Computed values

With PET-OMat-S (machine-learned potential), we obtain for tetragonal Li₈Cu in I4/mmm, #139 ((100) biaxial strain, ε = -2%) a strain energy per atom of 1.530 meV atom⁻¹ and an avg. in-plane stress (+ = tension) of -0.702 GPa.
Calculations on tetragonal CaWO₄ in I4₁/a, #88 (uniaxial [001] strain of +3%, laterally clamped) with r²SCAN yield a strain energy per atom of 3.997 meV atom⁻¹ and a σ_uniaxial (tensile > 0) of 3.619 GPa.
Calculations on rhombohedral HgInAsSe in R3m, #160 (shear strain of +1.12% between the [1-100] and [11-20] directions) with PET-OMat-S (machine-learned potential) yield a strain energy per atom of 0.213 meV atom⁻¹ and a τ of 0.223 GPa.
With r²SCAN+D3(BJ)-ATM, we obtain for triclinic C₈H₈O₂Te₂ in P-1, #2 (+1% biaxial strain parallel to (001), zero out-of-plane strain) a strain energy per atom of 0.168 meV atom⁻¹ and an avg. in-plane stress (+ = tension) of 0.236 GPa.
Calculations on orthorhombic PbZn₃SSe₃ in Pmm2, #25 (uniaxial [010] strain of +1.5%, laterally clamped) with PBEsol yield a strain energy per atom of 1.051 meV atom⁻¹ and a σ_uniaxial (tensile > 0) of 1.059 GPa.
With CHGNet 0.3.0 (machine-learned potential), we obtain for wolframite-type InVO₄ ((100) biaxial strain, ε = +1%) a strain energy per atom of 1.207 meV atom⁻¹ and an avg. in-plane stress (+ = tension) of 1.618 GPa.
With PET-MAD-S 1.6 (machine-learned potential), we obtain for HfTiRh6In4 in Amm2 (-2% biaxial strain in the (001) plane) (remark: doubtful: it relaxed to a cell whose proportions differ from the given one's by over 8%) a strain energy per atom of 10.91 meV atom⁻¹ and an avg. in-plane stress (+ = tension) of -5.518 GPa.
Calculations on orthorhombic Mo₃WTe₈ in Imm2, #44 ((010) biaxial strain, ε = -0.75%) with rev-vdW-DF2 yield a strain energy per atom of 1.445 meV atom⁻¹ and an avg. in-plane stress (+ = tension) of -1.164 GPa.
With r²SCAN, we obtain for rhombohedral Cd₇STe₆ in R3m, #160 ((0001) biaxial strain, ε = +1%) a strain energy per atom of 1.288 meV atom⁻¹ and an avg. in-plane stress (+ = tension) of 0.721 GPa.
Calculations on Sr4Cr3O10 in I4/mmm (+0.8% biaxial strain in the (001) plane) with CHGNet 0.3.0 (machine-learned potential) (remark: not the ground state) yield a strain energy per atom of 0.422 meV atom⁻¹ and an avg. in-plane stress (+ = tension) of 0.682 GPa.
With rev-vdW-DF2, we obtain for Ge2S2SeTe in Pm (+1.5% biaxial strain in the (100) plane) (remark: doubtful) a strain energy per atom of 3.768 meV atom⁻¹.
With PET-OMat-S (machine-learned potential), we obtain for SrFeBi2O6 in R3 (+1% uniaxial strain along [0001]) a strain energy per atom of 0.459 meV atom⁻¹ and a σ_uniaxial (tensile > 0) of 0.913 GPa.
With MACE-MPA-0 (machine-learned potential), we obtain for rhombohedral GeSi₁₂C in R3m, #160 ((0001) biaxial strain, ε = +1%) a strain energy per atom of 2.244 meV atom⁻¹ and an avg. in-plane stress (+ = tension) of 1.847 GPa.
Calculations on cubic CaH₂ in Fm-3m, #225 ((001) biaxial strain, ε = +0.5%) with mBEEF yield a strain energy per atom of 0.352 meV atom⁻¹ and an avg. in-plane stress (+ = tension) of 0.553 GPa.
Calculations on trigonal MgHfN₂ in P3m1, #156 ((11-20) biaxial strain, ε = -1%) with r²SCAN yield a strain energy per atom of 3.044 meV atom⁻¹ and an avg. in-plane stress (+ = tension) of -3.995 GPa.
With r²SCAN, we obtain for cubic V₃Co in Pm-3n, #223 (+2% biaxial strain parallel to (110), zero out-of-plane strain) (remark: doubtful) a strain energy per atom of 15.51 meV atom⁻¹.
Calculations on tetragonal Ni₃Cu₅ in P4mm, #99 (-1% uniaxial strain parallel to [110]) with EAM (force field) yield a strain energy per atom of 0.614 meV atom⁻¹ and a σ_uniaxial (tensile > 0) of -1.736 GPa.
Calculations on In4GaAlN6 in P3 (+3% shear strain between [11-20] and [1-100]) with GFN1-xTB (tight binding) yield a strain energy per atom of 1.385 meV atom⁻¹ and a τ of 1.055 GPa.
Calculations on cubic Lu₃InC in Pm-3m, #221 ((110) biaxial strain, ε = +1.6%) with r²SCAN (remark: doubtful) yield a strain energy per atom of 6.898 meV atom⁻¹.
Calculations on triclinic C₄H₅N₃O₅ in P-1, #2 (+1.5% biaxial strain parallel to (001), zero out-of-plane strain) with rVV10 yield a strain energy per atom of 0.769 meV atom⁻¹ and an avg. in-plane stress (+ = tension) of 0.824 GPa.
With MEAM (force field), we obtain for Fe2Co in P-3m1 (+2.4% biaxial strain in the (0001) plane) a strain energy per atom of 16.64 meV atom⁻¹ and an avg. in-plane stress (+ = tension) of 9.185 GPa.
Calculations on tetragonal Ru₄CoAu₄ in I4/mmm, #139 (-3.6% biaxial strain parallel to (100), zero out-of-plane strain) with HSE06 (remark: doubtful) yield a strain energy per atom of 49.82 meV atom⁻¹ and an avg. in-plane stress (+ = tension) of -15.74 GPa.
Calculations on L12-ordered Fe₃Pt (+1% biaxial strain parallel to (111), zero out-of-plane strain) with EAM (force field) yield a strain energy per atom of 2.695 meV atom⁻¹ and an avg. in-plane stress (+ = tension) of 3.529 GPa.
Calculations on monoclinic ZrPd₂NiSi₄ in Pm, #6 ((100) biaxial strain, ε = +1.5%) with MACE-MPA-0 (machine-learned potential) yield a strain energy per atom of 4.220 meV atom⁻¹ and an avg. in-plane stress (+ = tension) of 3.038 GPa.